First-principles data

In3SbSe2 (space group I4/mmm)
functional: LDA
lowest optical phonon at the zone centre (negative if imaginary): 32.16 cm⁻¹